Calculated properties

- Ca₃SiP₄ (Pnma): DFT-r2SCAN mean Bader basin volume (Ca) 14.3 Å³, mean Bader basin volume (Si) 9.3 Å³, mean Bader basin volume (P) 30.6 Å³
- SnF₃ (P4₂/mcm): DFT-r2SCAN mean Bader basin volume (Sn) 14.3 Å³, mean Bader basin volume (F) 14.8 Å³
- La2HfRh3As4 (P-4m2): DFT-r2SCAN mean Bader basin volume (La) 21.4 Å³, mean Bader basin volume (Hf) 15.4 Å³, mean Bader basin volume (Rh) 19.6 Å³, mean Bader basin volume (As) 19.9 Å³
- La₂YSn₇ (Cmmm): DFT-r2SCAN mean Bader basin volume (La) 24.4 Å³, mean Bader basin volume (Y) 17.0 Å³, mean Bader basin volume (Sn) 31.0 Å³
- PaPuS₃ (Pnma): DFT-r2SCAN mean Bader basin volume (Pa) 20.4 Å³, mean Bader basin volume (Pu) 20.3 Å³, mean Bader basin volume (S) 23.9 Å³
- Na₃AcS₃ (R-3): r2SCAN+rVV10 mean Bader basin volume (Na) 10.4 Å³, mean Bader basin volume (Ac) 25.4 Å³, mean Bader basin volume (S) 42.5 Å³
- Sr₂Pd₃Ga₄Si (P-4m2): DFT-r2SCAN mean Bader basin volume (Sr) 18.3 Å³, mean Bader basin volume (Pd) 23.4 Å³, mean Bader basin volume (Ga) 17.5 Å³, mean Bader basin volume (Si) 21.3 Å³
- K₂CuSnCl₅ (Cmc2₁): r2SCAN+rVV10 mean Bader basin volume (K) 20.2 Å³, mean Bader basin volume (Cu) 15.9 Å³, mean Bader basin volume (Sn) 22.5 Å³, mean Bader basin volume (Cl) 30.1 Å³